## K3ReCl7 (No. 8)
r²SCAN+rVV10 results
minimum rhenium–chlorine bond distance d_min: 2.35 Å
minimum potassium–chlorine bond distance d_min: 3.04 Å

## Hf6PdAs2 (P-62m)
DFT-r2SCAN results
mean atomic volume: 19.4 Å³ per atom

## Ca2NpTaN5 (No. 36)
DFT-r2SCAN results
principal EFG component Vzz at the Ta site: 7.66 ×10²¹ V/m²
asymmetry parameter η of the Ta EFG tensor: 0.59
magnitude of the Ta quadrupole coupling constant: 587 MHz
maximum tantalum nuclear quadrupole resonance (NQR) frequency: 121 MHz

## C2H6P2S6 (No. 14)
r²SCAN+rVV10 results
⟨q_Bader⟩(C): -0.16 e
⟨q_Bader⟩(H): 0.08 e
⟨q_Bader⟩(P): 1.64 e
⟨q_Bader⟩(S): -0.57 e

## Ru2AlGe (Pmma)
DFT-r2SCAN results
interband part of Im ε(ω) at a photon energy of 0.5 eV: 27
interband part of Im ε(ω) at a photon energy of 0.75 eV: 8.2
interband part of Im ε(ω) at a photon energy of 1 eV: 3.9
interband part of Im ε(ω) at a photon energy of 1.25 eV: 2.4
interband part of Im ε(ω) at a photon energy of 1.5 eV: 2.3
interband part of Im ε(ω) at a photon energy of 2 eV: 6.2

## Ag2BeSnS4 (No. 82)
DFT-HSE06 results
theoretical VBM–CBM gap: 2.08 eV

## Ca2AgAu7 (No. 115)
DFT-r2SCAN results
formation energy: -0.45 eV atom⁻¹

## Ce2TaReN6 (No. 14)
DFT-r2SCAN results
mean atomic volume: 12.2 Å³ per atom

## Ti6Ni5Pt (No. 2)
DFT-r2SCAN results
theoretical electronic band gap Eg with SOC included: 0.00 eV

## Sc3FeAl3Ge2 (No. 189)
DFT-r2SCAN results
magnetic moment per atom: 0.00 μ_B/atom

## AsIF3 (No. 7)
r²SCAN+rVV10 results
minimum arsenic–fluorine bond distance d_min: 1.73 Å
I–I nearest-neighbor distance: 2.94 Å

## C17H9F4N (No. 2)
DFT-HSE06 results
theoretical minimum vertical gap between the valence and conduction bands: 3.69 eV
theoretical electronic band gap Eg with SOC included: 3.66 eV